Task: estimate the DFT-r2SCAN result for amorphous 77Nb2O5·23Ga2O3 (remark: a learned potential made the glass).
Answer: total dielectric constant (electronic + ionic) 17.4

Task: estimate the DFT-r2SCAN result for amorphous Si85Al15 oxynitride with 52% N (remark: a learned potential made the glass).
Answer: total dielectric constant (electronic + ionic) 7.35

Q: What does DFT-r2SCAN give for amorphous 58.2SnO2·19.1Ga2O3·12.8In2O3·9.9Al2O3 (remark: a learned potential made the glass)?
A: The total dielectric constant (electronic + ionic) is 13.6.

Q: What does DFT-r2SCAN give for amorphous Ta41Hf27Zr24Ge8 oxide (remark: a learned potential made the glass)?
A: The total dielectric constant (electronic + ionic) is 18.6.

Task: estimate the r2SCAN with HSE06's shift result for amorphous 60.2Al2O3·30.5SiO2·9.3Na2O (remark: a learned potential made the glass).
Answer: calculated E_g (Tauc) 5.69 eV and index of refraction (n) for 633 nm light 1.602

Task: estimate the a learned potential result for amorphous 89.5SiO2·5.5Al2O3·5La2O3.
Answer: mass per unit volume 2.607 g/cm^3, number density (ρ_N) 66.68 atoms/nm³ and mean cation co-ordination number 4.228

Task: estimate the DFT-r2SCAN result for amorphous 28.7Al2O3·26.4Sc2O3·45HfO2 (remark: a learned potential made the glass).
Answer: total dielectric constant (electronic + ionic) 15.9

Task: estimate the r2SCAN with HSE06's shift result for amorphous B28C65H7 (at.%, density 3.063 g/cm³) (remark: a learned potential made the glass; this method failed a lab check: refractive index).
Answer: index of refraction (n) for 633 nm light 3.320